Calculations on a surface O atom (bonded to H and Zr; accepting an H bond from N, accepting an H bond from O; 0.4 Å above the adsorbate-free surface's top heavy atom) beside intact adsorbed NH3 on hydroxylated monoclinic ZrO2(-111), with 4.5 bridging OH per nm² (coverage 0.75 per nm²) with PBEsol ΔSCF on r2SCAN+rVV10 geometries (remark: its lab check passed, but had no case like this; a bond of the surface opens) yield an O 1s binding energy (referenced to the vacuum level of the adsorbate-free surface, calibrated to one measured line) of 535.58 eV and a XPS chemical shift of O 1s from the substrate component of 0.75 eV. Calculations on an O atom (bonded to Mo, and to 3 Co of the surface) of intact adsorbed MoOCl4 on bare Co(0001) (coverage 1.19 per nm²) with RPBE ΔSCF on r2SCAN+rVV10 geometries (remark: its lab check passed, but had no case like this; at best metastable, as a reacted form is lower) yield an EB(O 1s) (EF = 0, calibrated to one experimental line) of 530.65 eV. Calculations on an O atom (in OH; bonded to H, and to C of the surface; accepting an H bond from O, donating an H bond to O) of reacted H2O (split into CH4O (with CH3 from the slab, with no bond to the surface) and H (on O)) on OCH3-functionalized α-cristobalite SiO2(101) (4.9 groups/nm²) (adsorbate coverage of 0.61 per nm²) with PBEsol ΔSCF on r2SCAN+rVV10 geometries (remark: its lab check passed, but had no case like this; other products may be lower) yield an O 1s binding energy (referenced to the vacuum level of the adsorbate-free surface, calibrated to one measured line) of 537.75 eV and a XPS chemical shift of O 1s from the substrate component of 0.88 eV. Calculations on an O atom (bonded to O and Hf of the surface; accepting an H bond from O) of adsorbed atomic O on hydroxyl-covered monoclinic HfO2(001) with a bridging OH density of 7.6 × 10¹⁴ cm⁻² (adsorbate coverage of 0.95 per nm²) with HSE06 ΔSCF on r2SCAN+rVV10 geometries (remark: its lab check passed, but had no case like this; less sure, as electrons probably drifted into a level that the hole pulls down) yield an O 1s binding energy (referenced to the vacuum level of the adsorbate-free surface, calibrated to one measured line) of 536.84 eV and a XPS chemical shift of O 1s from the substrate component of 1.53 eV. With r2SCAN ΔSCF on r2SCAN+rVV10 geometries, we obtain for a surface O atom (bonded to Zn, and to Ta of the adsorbate; 0.6 Å above the adsorbate-free surface's top heavy atom) beside the adsorbed product of the step O-H* + Ta(NMe2)5 → O-Ta(NMe2)4* + HNMe2 on hydroxylated (0001) surface of wurtzite ZnO with 5.6 bridging OH groups per nm² (adsorbate coverage of 0.92 per nm²) (remark: its lab check passed, but had no case like this; the slab has an unscreened polarization field; the slab's own field lowers the top's lines by roughly 0.2 eV against the substrate's; the product may have lower forms) an O 1s binding energy (referenced to the vacuum level of the adsorbate-free surface, calibrated to one measured line) of 532.27 eV, a XPS chemical shift of O 1s from the substrate component of -1.01 eV and an initial-state component of the O 1s binding energy shift with respect to the substrate line of -0.91 eV. Calculations on a surface O atom (bonded to 4 La; 0.8 Å below the adsorbate-free surface's top heavy atom) beside reacted HCOOH (split into CHO2 (on La) and H (on O)) on hexagonal La2O3 with a bare (0001) surface (adsorbate coverage of 0.83 per nm²) with r2SCAN ΔSCF on r2SCAN+rVV10 geometries (remark: its lab check passed, but had no case like this; other products may be lower; a little less sure, as it converged slowly) yield an O 1s binding energy (referenced to the vacuum level of the adsorbate-free surface, calibrated to one measured line) of 533.03 eV. Calculations on an O atom (in C2H5O; bonded to C, and to Ti of the surface; accepting an H bond from O) of the adsorbed product of the step OH* + EtOH → OEt* + H2O on hydroxylated anatase TiO2(001) surface (4.7 terminal OH/nm²) (adsorbate coverage of 0.78 per nm²) with HSE06 ΔSCF on r2SCAN+rVV10 geometries (remark: the real surface's full reconstruction is left out; the product may have lower forms) yield an O 1s binding energy (referenced to the vacuum level of the adsorbate-free surface, calibrated to one measured line) of 536.82 eV and a XPS chemical shift of O 1s from the substrate component of 1.06 eV. With PBEsol ΔSCF on r2SCAN+rVV10 geometries, we obtain for a surface O atom (bonded to 4 Ga; 1.6 Å below the adsorbate-free surface's top heavy atom) beside reacted AsH3 (split into AsH2 (on Ga) and H (on O)) on adsorbate-free β-Ga2O3(010) (adsorbate coverage of 0.73 per nm²) (remark: its lab check passed, but had no case like this; the surface is metastable, as it has a lower form; other products may be lower) an O 1s binding energy (referenced to the vacuum level of the adsorbate-free surface, calibrated to one measured line) of 536.88 eV and a XPS chemical shift of O 1s from the substrate component of 0.46 eV. Calculations on an O atom (in a molecule with no bond to the surface; bonded to C; accepting 2 H bonds from O) of intact adsorbed tBuCOOH on hydroxylated α-Al2O3(0001), with 15.3 bridging OH per nm² (coverage 0.73 per nm²) with HSE06 ΔSCF on r2SCAN+rVV10 geometries yield an O 1s binding energy (referenced to the vacuum level of the adsorbate-free surface, calibrated to one measured line) of 536.36 eV and a XPS chemical shift of O 1s from the substrate component of 2.20 eV. Calculations on a surface O atom (bonded to Ir, and to Nb of the adsorbate; 0.7 Å above the adsorbate-free surface's top heavy atom) beside intact adsorbed NbCl5 on p(2×2)-O/Ir(111) (0.25 ML, fcc hollow) (adsorbate coverage of 0.98 per nm²) with r2SCAN ΔSCF on r2SCAN+rVV10 geometries (remark: its lab check passed, but had no case like this; partly dissociated, with a bond stretched by over 18%; at best metastable, as a reacted form is lower; a bond of the surface opens) yield an EB(O 1s) (EF = 0, calibrated to one experimental line) of 529.88 eV. Calculations on an O atom (in O4Ru; bonded to Ru) of reacted RuO4 (split into O3Ru (on Ga and N) and O (on Ga)) on bare GaN(10-10) surface (adsorbate coverage of 1.01 per nm²) with PBEsol ΔSCF on r2SCAN+rVV10 geometries (remark: its lab check passed, but had no case like this; other products may be lower; less sure, as electrons probably drifted into a level that the hole pulls down) yield an O 1s binding energy (referenced to the vacuum level of the adsorbate-free surface, calibrated to one measured line) of 535.46 eV. With RPBE ΔSCF on r2SCAN+rVV10 geometries, we obtain for an O atom (in C11H19O2; bonded to C, and to 2 Mo of the surface; one of 2 alike) of reacted 2,2,6,6-tetramethyl-3,5-heptanedione (enol) (split into C11H19O2 (on Mo) and H (on O)) on O-covered Mo(110) (0.50 ML, threefold sites, 2×1) (adsorbate coverage of 0.55 per nm²) (remark: its lab check passed, but had no case like this; other products may be lower) an EB(O 1s) (EF = 0, calibrated to one experimental line) of 532.09 eV. Calculations on an O atom (in a molecule with no bond to the surface; bonded to C and Hf; O-C 1.39 Å, O-Hf 1.90 Å) of intact adsorbed Hf(OMe)4 on ruthenium (0001) bearing a complete H adlayer in the fcc positions (adsorbate coverage of 0.99 per nm²) with r2SCAN ΔSCF on r2SCAN+rVV10 geometries (remark: its lab check passed, but had no case like this; the hole is probably overscreened in this small cell) yield an EB(O 1s) (EF = 0, calibrated to one experimental line) of 532.32 eV. With r2SCAN ΔSCF, we obtain for an O atom (bonded to 2 Hf at 2.10 to 2.11 Å and 2 Mo at 2.12 to 2.18 Å; 2.6 Å from the defect's centre; 1.7 Å into the monoclinic HfO2(010) from the electrode's outer plane) at interstitial O (1.5 Å outside the electrode's outer plane) in a stack of Mo(110)/monoclinic HfO2(010)/Mo(110) with an excess of 5.6 O atoms nm⁻² (remark: atoms' shifts narrowly missed their lab check; one small model of the interface; the oxide's binding energies are probably too high) an O 1s core-electron binding energy (CEBE) from the Fermi level, with one-line calibration to experiment of 530.59 eV. Calculations on an O atom (in CH3O3S; bonded to S, and to Cu of the surface) of reacted MeSO3H (split into CH3O3S (on Cu) and H (on O)) on bare Cu2O(111) surface (adsorbate coverage of 0.81 per nm²) with r2SCAN ΔSCF on r2SCAN+rVV10 geometries (remark: its lab check passed, but had no case like this; another termination may be more stable; the surface is metastable, as it has a lower form; includes a rearrangement of the slab; other products may be lower) yield an O 1s binding energy (referenced to the vacuum level of the adsorbate-free surface, calibrated to one measured line) of 537.11 eV, a XPS chemical shift of O 1s from the substrate component of 1.37 eV, an initial-state component of the O 1s binding energy shift with respect to the substrate line of -0.26 eV and a ΔBE_final(O 1s) vs. substrate peak of 1.63 eV. With PBEsol ΔSCF on r2SCAN geometries, we obtain for an O atom (bonded to 3 Al at 1.77 to 2.11 Å; 2.1 Å from the defect's centre; 3.4 Å into the amorphous Al2O3 from the electrode's outer plane) at an O vacancy (2.0 Å into the amorphous Al2O3 from the electrode's outer plane) in a stack of amorphous Al2O3 film with TaN(001) top and bottom electrodes and 4.8 × 10¹⁴ cm⁻² of extra oxygen (remark: atoms' shifts narrowly missed their lab check; one small model of the interface; the stack has a lower, rebuilt form; includes a wider rearrangement of the stack; the oxide's binding energies are probably too high) an O 1s core-electron binding energy (CEBE) from the Fermi level, with one-line calibration to experiment of 531.98 eV.